Formula & Space group & Case & Functional & D(E) averaged from about 0.4 eV below to about 0.4 eV above E_F [states/eV per atom] \\
\hline
tetragonal CaGeN & No. 129 & neutral vacancy on the germanium sublattice, 24-atom supercell & LDA & 0.204 \\